Computed values

## LaTa3O9 (space group #12)
DFT-PBEsol results
E_f: -3.11 eV per atom

## SnGe7Se5Te3 (space group Pm)
rev-vdW-DF2 results
E_f: -0.19 eV per atom